gas-phase oxidative addition of HF to PtCl₂(CO) to form PtHCl₂F(CO) / ωB97X-D3(BJ) (remark: a species has a lower, rearranged form) / r_F–H (broken bond, product geometry) 2.57 Å / F–H Mayer bond order in the product (broken bond) 0.03 / length of the newly formed Pt–F bond in the product 1.90 Å / Pt–F Mayer bond order in the product (new bond) 0.71 / length of the newly formed Pt–H bond in the product 1.50 Å / Pt–H Mayer bond order in the product (new bond) 0.91